Calculated properties

crystal & symmetry & theory & result \\
\hline
Tl2AgF6 & P42/mnm & r2SCAN meta-GGA & mean atoms-in-molecules (AIM) charge on Tl 1.68 e; mean atoms-in-molecules (AIM) charge on Ag 0.84 e; mean atoms-in-molecules (AIM) charge on F -0.70 e \\
Ca$_{3}$SiO$_{4}$Cl$_{2}$ & P2$_{1}$/c & r²SCAN shifted to the HSE06 gap & E$_{onset}$ (direct absorption, α = 1/μm) 6.75 eV; calculated E$_{onset}$ − E$_{g}$ 0.66 eV; E$_{onset}$ (direct absorption, α = 10/μm) 7.62 eV; α$_{direct}$ at λ = 589 nm 0.00 per μm; theoretical maximum power conversion efficiency of a 0.5 μm thick solar cell from direct absorption 0.0 % \\
Mn$_{2}$Pd$_{5}$In & Pbam & r2SCAN meta-GGA & bulk resistivity times mean free path along the axis where the product is largest 19.2 ×10⁻¹⁶ Ω m²; transport spin polarization P$_{t}$ 63 % \\
CrMoSe$_{4}$ & P$\bar{6}$m2 & r²SCAN+rVV10 & chromium 3d density of states at the Fermi energy per eV per chromium atom 0.26; molybdenum 4d density of states at the Fermi energy per eV per molybdenum atom 0.071; selenium 4p density of states at the Fermi energy per eV per selenium atom 0.068 \\